PBE+D3(BJ) gives WSTe (R3m) (R3m order with 55% unlike pairs) an energy relative to the R3m ordering with 40% unlike pairs of -10.69 meV/atom.